Computed values

When the reaction Br* + H* → HBr(g) (recombinative desorption) at facing atoms of two dimer rows (Ge-Br and Ge-H) on Ge(001)-(2×1):H surface, apart from the reacting sites (cell cross-section 2.56 nm² parallel to the surface) is calculated with rev-vdW-DF2//r2SCAN+rVV10 (remark: not checked against measurements; its electronic state is in doubt), the reaction energy to the separated products is 2.38 eV, the reaction energy, final state = products on the surface before desorption is 2.09 eV and the energy cost of desorbing the gaseous product from the surface is 0.29 eV. We ran rev-vdW-DF2 on Al(Me-amd)I adsorbed on Al-terminated Ni2Al3(10-11) (Me-amd: N,N'-dimethylacetamidinate) and found that its shortest bond between an Al atom of the adsorbate and an Al atom of the surface is 2.52 Å, its closest N(ads)–Al(surf) contact is 2.00 Å, its closest C(ads)–Al(surf) contact is 2.05 Å, its Al–N bond length in the adsorbate is 1.95 Å, its largest C-N bond length inside the adsorbate is 1.55 Å and its Al–C bond length in the adsorbate is 2.50 Å. When an O atom (bonded to 2 Ga and 2 Zn; 3.58 Å from the defect) at an O vacancy holding one H (charge +1; as H on metal; the missing O was bonded to 3 Ga; nearest metals Ga at 1.8 Å, Ga at 1.9 Å, Ga at 2.9 Å, Ga at 3.5 Å and Zn at 3.5 Å) in amorphous Ga-Zn oxide (Ga:Zn = 2:1) is calculated with r2SCAN meta-GGA (remark: not checked against measurements; a learned potential made the glass; without the cell's charged background, about 0.2 eV higher per unit of positive charge; with the core hole its sign may differ), the initial-state oxygen 1s core-electron binding energy minus its mean value in the film without defects is 0.35 eV and the O 1s binding energy shift without final-state effects, relative to the same atom in the absence of the defect is 0.07 eV. When monoclinic (P21/c) ZrO2 with Sn on 6.25% of the cation sites (clamped to the polar phase's (111) plane at 0% biaxial strain, in its own lowest orientation, one quasi-random Zr30Sn2O64 cell) is calculated with r2SCAN+rVV10 (remark: the monoclinic phase is strongly distorted), the effective number of nearest neighbors of Sn is 5.9, the average bond length lav of Sn is 2.072 Å, the effective number of nearest neighbors of Zr is 6.2, the average bond length lav of Zr is 2.129 Å, the effective number of nearest neighbors of O is 3.2 and the average bond length lav of O is 2.129 Å. When interstitial As in wurtzite AlN (space group P63mc) (neutral, 1 unpaired electron, 1e20 defects/cm³) is calculated with r2SCAN + T-matrix and Boltzmann transport (remark: this method missed its lab check; leaves out scattering by the defect's spin or reorientation), the avg. phonon-defect scattering rate (ΔIFC only, f = 2 THz) is 1.0 ns⁻¹, the avg. phonon-defect scattering rate (ΔIFC only, f = 3 THz) is 6.7 ns⁻¹, the avg. phonon-defect scattering rate (ΔIFC only, f = 4 THz) is 38 ns⁻¹, the avg. phonon-defect scattering rate (ΔIFC only, f = 6 THz) is 190 ns⁻¹, the avg. phonon-defect scattering rate (ΔIFC only, f = 8 THz) is 180 ns⁻¹ and the avg. phonon-defect scattering rate (ΔIFC only, f = 12 THz) is 180 ns⁻¹. When the reaction MoCp(CO)2(NO)* → Mo(CO)2(NO)* + (Cp)* on Mo(110) precovered with 6.8 O per nm² (1.75 nm² of surface per periodic cell) is calculated with harmonic transition-state theory on RPBE//rev-vdW-DF2 (remark: DFT didn't follow the whole path; the saddle is mainly another motion than the bond's breaking; may be too fast, as any rise to the separated fragments isn't counted), the log10 γ (reaction probability per gas-phase collision with the surface, no blocking by the layer, 300 °C) is -16.2. When F_O–Ba_Hf in monoclinic hafnium(IV) oxide (O sublattice position coordinated by 3 Hf atoms, mean separation 2.08 Å, total spin magnetization 1 μB (charge state +2), 0 μB (charge state +1)) is calculated with HSE06 + one-dimensional multiphonon theory (remark: the host also self-traps holes; from an extrapolated curve; such values missed their lab check badly, and real capture can be far faster), the direct non-radiative multiphonon capture cross-section for holes at 300 K, defect initially in charge state +1 is 9.4e-18 cm², the direct non-radiative multiphonon capture cross-section for holes at 150 K, defect initially in charge state +1 is 4e-19 cm², the direct non-radiative multiphonon capture cross-section for holes at 450 K, defect initially in charge state +1 is 4.3e-17 cm², the nonradiative hole capture coefficient at 300 K, direct multiphonon emission, for a centre initially in charge state +1 is 6.2e-11 cm³/s and the Ea of the hole-capture cross-section σp(T) around 300 K (initial charge state q = +1) is 0.11 eV. We ran HSE06 hybrid DFT on the Fe_C defect in 3C-carborundum (+3 charge state with 3 unpaired electrons, Fe displaced to an interstitial-like position next to a vacancy) (remark: from a small supercell, whose images affect the defect strongly) and found that its length of each of the 3 shortest Fe–C contacts, counting neighbors of Fe and of its unrelaxed position is 2.05 Å, its Fe–C stretching force constant for the 3 nearest C atoms among the neighbors of Fe and of its initial site is 7.0 eV/Å², its length of each of the 3 shortest Fe–Si contacts, counting neighbors of Fe and of its unrelaxed position is 2.22 Å, its Fe–Si stretching force constant for the 3 nearest Si atoms among the neighbors of Fe and of its initial site is 11.1 eV/Å², its Fe–Si distance (4th nearest Si among the neighbors of Fe and of its original site) is 3.51 Å and its Fe–Si stretching force constant for the 4th nearest Si among the neighbors of Fe and of its initial site is -0.5 eV/Å². We ran r2SCAN meta-GGA on an O atom (bonded to 3 In and 1 Zn; 1.77 Å from the defect) at interstitial H (charge +1; as a hydroxyl; nearest metals Zn at 2.5 Å, Zn at 2.5 Å, Zn at 2.6 Å, In at 2.7 Å and In at 3.2 Å) in amorphous In-Ga-Zn oxide (In:Ga:Zn = 2:1:3) (remark: such values missed their lab check; a learned potential made the glass; includes a lasting rearrangement of the glass) and found that its ¹⁷O quadrupole coupling constant (C_Q) is -1.74 MHz and its quadrupole asymmetry parameter η is 0.31. When the reaction Mo(CH3NCH2)* → Mo* + CH3NCH2* on Mo/Si-terminated tetragonal MoSi2(110) is calculated with r2SCAN+rVV10//rev-vdW-DF2 (remark: this method puts whole depositions too far uphill), the ΔrE for separately adsorbed species is -0.05 eV. When the ligand transfer F* + SiHCl(CH3)2 → H* + SiFCl(CH3)2, which hands H to a top Ga atom (originally bonded to 5 F) on GaF3(01-12) surface at its five-coordinated site (simulation cell with a 2.01 nm² cross-section parallel to the surface) is calculated with HSE06-D3(BJ)//r2SCAN+rVV10 (remark: r2SCAN+rVV10 missed its lab check on barriers; a lower path may exist), the activation energy from the adsorbed state is 1.02 eV, the saddle-point energy relative to the separated reactants is -0.07 eV and the reverse barrier from the adsorbed products is 0.68 eV. We ran HSE06 hybrid DFT on the Bi_Si defect in β-trisilicon tetranitride (charge -2, spin 1/2, about Cs symmetry, nucleus: N with 2 Si at 1.67 Å and 1 Bi at 2.17 Å, 2.17 Å from the atom with the most spin) and found that its principal component of A(¹⁴N) with the smallest absolute value is 1.07 MHz, its nitrogen-14 hyperfine interaction tensor eigenvalue with the middle absolute value is -1.87 MHz, its largest-magnitude principal component of the nitrogen-14 hyperfine interaction is -3.10 MHz and its core-polarization contribution to the ¹⁴N isotropic hyperfine coupling constant is -0.06 MHz. When Ti on In's site with added H (charge +2; 1.9 Å into the amorphous In3GaZn2O8 from the interface; nearest its centre are O at 1.9 Å, H at 2.0 Å and Ti at 2.0 Å) in a stack of amorphous Al2O3/amorphous In3GaZn2O8 heterostructure is calculated with PBEsol on HSE06 geometries (remark: atoms' shifts narrowly missed their lab check; one small model of the interface), the initial-state shift in the 2p binding energy of one gallium atom caused by the defect centered 4.5 Å away is 0.46 eV, the initial-state shift in the 1s binding energy of one oxygen atom caused by the defect centered 4.6 Å away is 0.39 eV, the initial-state shift in the 2p binding energy of one zinc atom caused by the defect centered 4.7 Å away is 0.68 eV, the initial-state shift in the 3d binding energy of one indium atom caused by the defect centered 4.7 Å away is 0.72 eV and the initial-state shift in the 1s binding energy of one oxygen atom caused by the defect centered 4.7 Å away is 0.38 eV. We ran r2SCAN meta-GGA on an In atom (bonded to 5 O at 2.05 to 2.24 Å) in a-In-Ga-O (cation ratio In:Ga = 1:2) (pristine, quenched model 6) (remark: such values missed their lab check, which had only other elements; a learned potential made the glass) and found that its nuclear quadrupole interaction constant C_Q(¹¹⁵In) is -282 MHz and its quadrupole asymmetry parameter η is 0.89. When Sb on La's site in hexagonal La2O3 (space group P-3m1) (charge +1, spin 1/2, about C3v symmetry, nucleus: O with 1 Sb at 1.99 Å and 3 La at 2.53 to 2.66 Å, 1.99 Å from the atom with the most spin, mean of 3 alike) is calculated with HSE06 hybrid DFT (remark: this charge is never the stable one), the ¹⁷O principal hyperfine coupling constant (smallest in magnitude) is -31.6 MHz, the ¹⁷O HFC principal value Aii (second largest in magnitude) is -32.2 MHz, the largest-magnitude principal value of the ¹⁷O hyperfine tensor is -111 MHz and the A_iso^core(¹⁷O) is 22.0 MHz. When strontium-doped Hf0.5Zr0.5O2 in the polar Pca2_1 phase, Sr on 3.12% of cation sites with compensating V_O on 1.56% of O sites ((111)-oriented film at +2% epitaxial strain, biaxial, one Zr16Hf15SrO63 special quasirandom structure, uniform switching in which polar layers become spacers and vice versa) is calculated with HSE06 on r2SCAN+rVV10 geometries (remark: not checked against measurements; may be too low, as this method's own top may lie elsewhere; another path to the same state is lower), the ferroelectric switching barrier is 37.1 meV per formula unit. We ran r2SCAN with half a core hole on an O atom (neighbours Zn at 1.90 Å (which has 4 O), Zn at 1.92 Å (4 O), Zn at 1.93 Å (4 O)) in amorphous Ga-Zn oxide (Ga:Zn = 1:2) (defect-free, quenched sample 7, 1 eV broadening, energy scale calibrated to ZnO's measured peak) (remark: such values missed their lab check; a learned potential made the glass) and found that its O K-edge absorption threshold (taken at a cross-section of 0.25 Mb) is 531.27 eV, its center of mass of the O K-edge XAS spectrum between 528 and 548 eV is 538.64 eV, its O K-edge XAS peak position (1st of 2 peaks) is 536.6 eV and its position of the 2nd of 2 oxygen K-edge absorption peaks is 541.2 eV. When the reaction between adsorbed cyclopentadienyl and an adsorbed oxygen atom on iridium (100) giving cyclo[CCHCHCHCH] and OH (both adsorbed) is calculated with harmonic transition-state theory on RPBE//rev-vdW-DF2, the log10 of the forward rate coefficient in s⁻¹ per surface site at 200 °C, for unit coverages of the reactants is 0.9, the log10 of the forward rate coefficient in s⁻¹ per surface site at 300 °C, for unit coverages of the reactants is 2.9, the log10 of the forward rate coefficient in s⁻¹ per surface site at 400 °C, for unit coverages of the reactants is 4.3 and the log10 of the reverse rate constant in s⁻¹ at 300 °C, per site at unit coverages is 7.6. When a Ga atom (bonded to 5 O; 3.50 Å from the defect) at an O vacancy (charge 0; the missing O was bonded to 1 Ga and 3 Zn; nearest metals Zn at 1.6 Å, Zn at 1.6 Å, Zn at 1.9 Å, Ga at 2.2 Å and Ga at 3.2 Å) in amorphous Ga-Zn oxide (Ga:Zn = 1:1) is calculated with HSE06 on r2SCAN geometries (remark: such values missed their lab check; a learned potential made the glass), the ⁷¹Ga quadrupolar coupling constant C_Q is -9.2 MHz. We ran r2SCAN+rVV10 on the etch step (*O)3SiF + CF3(g) → (*O)2SiF(CF3) + *O• (CF3• breaking the Si-O back bond, from the Si side) on α-cristobalite SiO2(101) with a surface fluorine density of 4.9 nm⁻² (computational cell spanning 1.63 nm² in the surface plane) (remark: charges from the smooth valence density) and found that its Bader charge QB (reacting O, TS) is -1.00 e, its Bader charge QB (reacting Si, TS) is 3.18 e and its Bader charge QB (reacting C, TS) is 1.26 e. We ran DD-r2SCAN on F_i–Cl_O in monoclinic zirconium(IV) oxide (space group P21/c) (most stable configuration of each charge state) (remark: the supercell may bias an open shell's anisotropy; not checked against measurements) and found that its dE_f/dε_∥ ((001) biaxial strain, tension positive, charge state -1, EF = E_VBM) is -160 meV/% and its ∂E_form/∂ε for [100] uniaxial loading with free lateral relaxation, tensile strain positive, charge -1, Fermi energy at the VBM is -61 meV/%. When the gas-phase ion-pair formation e⁻ + SnCl3(hfac) → SnCl2(hfac)⁺ + Cl⁻ + e⁻ (hfac: hexafluoroacetylacetonato) is calculated with ωB97M-V//ωB97X-D3(BJ) (remark: not checked against measurements), the 0 K thermochemical threshold energy is 7.34 eV. We ran DD-PBE0 on HSE06 geometries on Si_Ga–Mn_Ga in GaN (gallium mononitride) (charge 0, spin 5/2, about Cs symmetry, nucleus: N with 3 Ga at 1.90 to 1.91 Å and 1 Mn at 2.07 Å, 2.07 Å from the atom with the most spin, mean of 2 alike) and found that its a_iso(¹⁴N) is 1.26 MHz, its nitrogen-14 anisotropic hyperfine parameter (A∥ − a)/2 is 0.36 MHz, its ¹⁴N nuclear quadrupole coupling constant is -1.51 MHz and its net spin within the atom's Voronoi cell is 0.071 electrons. When an O atom (bonded to 4 In; 2.79 Å from the defect) at an O vacancy holding one H (charge +1; as H on metal; the missing O was bonded to 2 In and 1 Zn; nearest metals Zn at 1.9 Å, In at 2.2 Å, In at 2.5 Å, Zn at 3.2 Å and In at 3.2 Å) in a-In-Zn-O (cation ratio In:Zn = 5:1) is calculated with r2SCAN meta-GGA (remark: such values missed their lab check; a learned potential made the glass; the sign means little, as η is near 1), the ¹⁷O quadrupole coupling constant (C_Q) is 3.64 MHz and the quadrupole asymmetry parameter η is 0.90. When the gas-phase ligand exchange AlH(CH3)2 + Si(CH3)3(N(CH3)2) → AlH(N(CH3)2)(CH3) + Si(CH3)4 is calculated with ωB97M-V//ωB97X-D3(BJ), the quantum tunnelling correction factor at 100 °C from the Eckart model for the highest transition state is 1, the quantum tunnelling correction factor at 200 °C from the Eckart model for the highest transition state is 1, the quantum tunnelling correction factor at 300 °C from the Eckart model for the highest transition state is 1 and the quantum tunnelling correction factor at 400 °C from the Eckart model for the highest transition state is 1. When the Pd_Sn defect in rutile tin(IV) oxide (space group P42/mnm) (most stable configuration of each charge state) is calculated with DD-r2SCAN (remark: not checked against measurements), the P_min (q = 0), lowest principal value of the elastic dipole tensor Pij (P > 0 for expansion) is -7.3 eV, the middle principal value of the elastic dipole tensor Pij at q = 0 (positive = expands the crystal) is -6.7 eV and the largest principal value of the elastic dipole tensor in charge state 0 (positive for lattice expansion) is -5.5 eV. We ran r2SCAN meta-GGA on an O atom (bonded to 2 In and 1 Ga; 3.54 Å from the defect) at interstitial H (charge -1; as H on metal; nearest metals In at 1.9 Å, In at 1.9 Å, Ga at 3.2 Å, Ga at 3.3 Å and Ga at 3.3 Å) in amorphous 3:1:1 indium-gallium-zinc oxide (remark: not checked against measurements; a learned potential made the glass; usually not the lowest form at this charge; without the cell's charged background, about 0.2 eV higher per unit of positive charge; with the core hole its sign may differ) and found that its initial-state oxygen 1s core-electron binding energy minus its mean value in the film without defects is 0.28 eV and its O 1s binding energy shift without final-state effects, relative to the same atom in the absence of the defect is 0.06 eV. We ran r2SCAN on HSE06 geometries on W_Hf–C_O in HfZrO4 (hafnium zirconate) (space group Pc) (polar orthorhombic phase, Hf and Zr in alternate (001) planes, charge +1, spin 1/2, on the O site with 2 Hf and 1 Zr at a mean 2.11 Å, about C1 symmetry, nucleus: O with 1 W at 2.01 Å and 2 Zr at 2.10 to 2.22 Å, 2.78 Å from the atom with the most spin) (remark: this charge is never the stable one; in a test radical the isotropic part was over 25% off the all-electron value) and found that its ¹⁷O isotropic hyperfine coupling constant is -8.80 MHz and its ¹⁷O anisotropic hfi parameter (A∥ − a)/2 is -6.14 MHz. When an O atom (bonded to 1 Ga and 2 Zn; 1.71 Å from the defect) at an O vacancy holding two H (charge +2; as one H on metal and a hydroxyl; the missing O was bonded to 2 In and 2 Zn; nearest metals In at 1.9 Å, Zn at 2.1 Å, Zn at 2.2 Å, Ga at 3.1 Å and In at 3.2 Å) in amorphous 1:1:4 indium-gallium-zinc oxide is calculated with HSE06 on r2SCAN geometries (remark: such values missed their lab check; a learned potential made the glass), the ¹⁷O quadrupole coupling constant (C_Q) is 4.91 MHz. When the decomposition of surface-bound CHNH2 to surface-bound NH2 and CH on silicon-terminated Mo5Si3(110) is calculated with harmonic transition-state theory on RPBE//rev-vdW-DF2, the log₁₀ of the forward rate constant kf (s⁻¹) at 200 °C is 5.5, the log₁₀ of the forward rate constant kf (s⁻¹) at 300 °C is 7.0, the log₁₀ of the forward rate constant kf (s⁻¹) at 400 °C is 8.0 and the log10 of the reverse rate constant in s⁻¹ at 300 °C, per site at unit coverages is -2.7. When a surface Co atom (bonded to 9 Co, and to Co of the adsorbate; 0.1 Å below the adsorbate-free surface's top heavy atom; one of 2 alike) beside intact adsorbed CoCp2 on clean Co(0001) (coverage 1.19 × 10¹⁴ cm⁻²) is calculated with PBEsol ΔSCF on r2SCAN+rVV10 geometries (remark: its lab check passed, but had no case like this; partly dissociated, with a bond stretched by over 18%; its calibration, in a metal, may not carry over; at best metastable, as a reacted form is lower; about the mean of a spin-split line), the BE(Co 2p3/2) relative to the Fermi edge with single-line experimental calibration is 778.37 eV. When the H-decorated V_O near the interface between amorphous Al2O3 and the (-201) face of β-Ga2O3 (0.7 Å into the a-Al2O3 from interface 2) is calculated with HSE06 hybrid DFT (remark: one site in one model; a lower structure may be missing; the passivant doesn't stay bonded at the defect; its depth differs with its charge; not checked against measurements), the binding energy (positive if bound) relative to a free H atom (Fermi level at the VBM of β-Ga2O3) is 6.43 eV and the binding energy (positive if bound) relative to a free H atom (Fermi level at mid-gap of β-Ga2O3) is 4.33 eV.